We ran LDA on ordered NiGe0.5Si0.5 in Pmm2, No. 25 and found that its isotropic aggregate VS is 2.481 km/s and its elastic Debye temperature θD is 367.6 K.
When Cd2O6TiZr in R3, No. 146 is calculated with MACE-MPA-0 (machine-learned potential), the isotropic aggregate VS is 2.543 km/s and the elastic Debye temperature θD is 358.2 K.
When AlBGa3InP6 in P1, No. 1 is calculated with GFN1-xTB (tight binding), the isotropic aggregate VS is 3.343 km/s and the elastic Debye temperature θD is 403.9 K.
When Ag10Cl3IP2S8 in Cm, No. 8 is calculated with PET-MAD-S 1.6 (machine-learned potential), the isotropic aggregate VS is 1.387 km/s and the elastic Debye temperature θD is 166.6 K.
We ran PET-OMAD-S (machine-learned potential) on Sr3Zn6SbAs5 in P31m and found that its isotropic aggregate VS is 2.336 km/s and its elastic Debye temperature θD is 273.8 K.
We ran MACE-MPA-0 (machine-learned potential) on HfGeSi2N4O2 in P1 and found that its isotropic aggregate VS is 3.134 km/s and its elastic Debye temperature θD is 430.2 K.
When As4K4NiPd in C2/m, No. 12 is calculated with PBEsol, the isotropic aggregate VS is 1.837 km/s and the elastic Debye temperature θD is 203.6 K.
We ran Stillinger-Weber (force field) on Zn4TeSSe2 in Pm and found that its isotropic aggregate VS is 2.595 km/s and its elastic Debye temperature θD is 301.4 K.